Calculated properties

Within HSE06, Ir4Bi4TeS3 [R3] is found to have a mass per unit volume of 12.40 g cm⁻³, an average nearest-neighbor distance of 2.541 Å, a unit-cell edge length a of 8.916 Å, a cell parameter along the c axis of 10.67 Å, an average nearest-neighbor distance around Te (CN = 4) of 2.635 Å and an average nearest-neighbor distance around S (CN = 4) of 2.528 Å.

The (110) surface of TiTaNbRu3 [P4mm] (8.6 Å film) was studied in r2SCAN+SOC (remark: doubtful: it includes the strain energy of another functional's geometry), where its surface energy equals 2.52 J/m2.

A neutral Ti vacancy (site 2 of 2) in Ti2AlN [R3m] (28-atom cell, from the pure elements) was studied in PBEsol, where its E_f equals 3.70 eV.

Within r2SCAN, a (11-20) slab of ordered Ca2NCl0.5I0.5 [R-3m] (7.4 Å film) is found to have an E_vac − E_CBM of 1.64 eV.

Within WC, ordered Na0.5Li0.5O [P63/mmc] is found to have a direction-averaged hole mass mh (harmonic mean) of 1.406 m_0.

Within r2SCAN+D3(BJ), a two-dimensional crystal of Hf3SSe2Te3 [R3] (2 layers) is found to have a cleavage energy Ecl of 0.34 J/m2.

A (0 0 1) slab of MoSi4Ti [C2/m] (7.1 Å film) was studied in HSE03, where its calculated energy band gap equals 0.00 eV.

Substitutional Tl on the In site (TlIn) (site 2 of 2) in InPd [P6/mmm] (1 in 18) was studied in HSE06 (remark: doubtful: it includes the strain energy of another functional's geometry), where its substitutional energy equals 0.67 eV.

Within HISS, the (100) surface of Cs2MoOBr5 [I4mm] (3.7 Å film) is found to have an ionization energy of 7.22 eV.

Within r2SCAN, substitutional Sn on the Al site (SnAl) (8-fold site) in Al3NbRh2 [P4/mmm] (1 in 12) is found to have a density of states N(E) averaged over approximately EF ± 0.4 eV of 0.426 states/eV per atom.

Within PBEsol+DMFT, a (0 0 1) slab of CoSiZr [Pnma] (7.0 Å film) is found to have a largest local d moment surviving at long times in the paramagnet of 0.303 Bohr magnetons, a maximum instantaneous local moment of a d shell of 1.425 Bohr magnetons and a quasiparticle mass enhancement of 1.259.

A (1 1 0) slab of KO [Cmce] (7.2 Å film) was studied in LDA (remark: doubtful: it includes the strain energy of another functional's geometry), where its surface energy equals 0.49 J/m2.

Fe4Pt2Pd2Ni [C2/m] was studied in PET-OMat-S (machine-learned potential) (remark: without LO-TO splitting), where its top zone-centre optical mode equals 231 cm⁻¹.

GeHf4N2P [P-6m2] was studied in r2SCAN+SOC (remark: doubtful: it includes the strain energy of another functional's geometry), where its heat of formation equals -1.36 eV atom⁻¹.

Cd5ZnS2Se4 [Cm] was studied in r2SCAN, where its unit-cell edge length a equals 15.62 Å, its b lattice parameter equals 4.215 Å and its cell parameter along the c axis equals 10.06 Å.

A two-dimensional crystal of S4TeZr [P2/m] (3 layers) was studied in r2SCAN+D3(BJ) (remark: doubtful), where its direction-averaged hole mass mh (harmonic mean) equals 0.180 m_0.

Within HSE06, a neutral Hf-site vacancy (VHf) (next to 10 Hf and 3 Te) in Hf3Te [P1] (32-atom cell, Hf-rich) (remark: doubtful: it includes the strain energy of another functional's geometry) is found to have an E_f of 2.33 eV.

Substitutional K on the Ba site (KBa) in Ba2CuIrO6 [I4/m] (1 in 6) was studied in HISS (remark: not the ground state), where its net spin magnetisation per cell equals 13 Bohr magnetons and its maximum local spin moment equals 1.516 Bohr magnetons.

Within PET-OMAD-S (machine-learned potential), Ag2Au2BiIn2Sb [Amm2] is found to have a Debye temperature ΘD from the average sound velocity of 155.0 K.

A neutral Au vacancy (14-fold site) in Au10Zn2Bi [P-1] (26-atom cell) was studied in PBEsol, where its density of states N(E) averaged over approximately EF ± 0.4 eV equals 0.341 states/eV per atom.

Within HSE06, the (11-20) surface of AgAuPdSn [P3m1] (4.6 Å film) (remark: doubtful) is found to have a density of states N(E) averaged over approximately EF ± 0.2 eV of 0.301 states/eV per atom.

Within LDA, a neutral S-site vacancy (VS) in ordered PbS0.25Se0.75 [Imm2] (32-atom cell, from the pure elements) (remark: doubtful: it includes the strain energy of another functional's geometry) is found to have an E_f of 2.45 eV.

A (1 0 0) slab of PdRb2SSe [Imm2] (3.7 Å film) was studied in r2SCAN+rVV10, where its ionization energy equals 3.68 eV.

Sn3Ge3Si8 [R3m] was studied in r2SCAN, where its calculated HOMO-LUMO energy gap ΔEHL equals 0.158 eV.